DFT results

Q: What does LAK on r2SCAN geometries give for an O atom (bonded to 2 In, 1 Ga and 1 Zn; 3.09 Å from the defect) at an O vacancy holding two H (charge 0; as two H on metals; the missing O was bonded to 1 In, 1 Ga and 1 Zn; nearest metals Zn at 2.1 Å, Ga at 2.2 Å, In at 2.6 Å, Ga at 2.8 Å and Zn at 3.1 Å) in amorphous multicomponent oxide with In, Ga and Zn cations in a mole ratio of 1:4:1 (remark: such values missed their lab check; a learned potential made the glass)?
A: The ¹⁷O quadrupolar coupling constant C_Q is 3.29 MHz.

Task: estimate the HSE06 on r2SCAN geometries result for an O atom (neighbours Ga at 1.93 Å (which has 4 O), Ga at 1.93 Å (4 O), Zn at 1.99 Å (4 O), Zn at 2.16 Å (4 O); 1.76 Å from the defect) at an O vacancy (charge +2; the missing O was bonded to 1 In, 1 Ga and 2 Zn; nearest metals Ga at 2.0 Å, Zn at 2.1 Å, Zn at 2.5 Å, In at 2.7 Å and Ga at 3.5 Å) in amorphous multicomponent oxide with In, Ga and Zn cations in a mole ratio of 1:3:2 (remark: such values missed their lab check; a learned potential made the glass; includes a lasting rearrangement of the glass).
Answer: ¹⁷O quadrupolar coupling constant C_Q -3.73 MHz and η_Q 0.83

Q: What does r2SCAN with semicore states give for an O atom (bonded to 3 Ga at 1.85 to 2.04 Å) in amorphous Ga-Zn-O with Ga:Zn = 5:1 (quenched sample no. 7, free of defects) (remark: such values missed their lab check; a learned potential made the glass)?
A: The ¹⁷O quadrupolar coupling constant C_Q is 6.33 MHz.

Task: estimate the HSE06 on r2SCAN geometries result for an O atom (bonded to 3 In and 1 Zn; 3.81 Å from the defect) at an O vacancy holding one H (charge -1; as H on metal; the missing O was bonded to 1 In, 1 Ga and 1 Zn; nearest metals Zn at 1.7 Å, In at 1.9 Å, Ga at 2.3 Å, Ga at 2.6 Å and Ga at 3.1 Å) in amorphous InGaZnO4 (remark: such values missed their lab check; a learned potential made the glass; it may ionize in a larger cell; metals trap two of the electrons, and in HSE06 such forms are almost never as stable as charge +1).
Answer: ¹⁷O quadrupolar coupling constant C_Q -3.21 MHz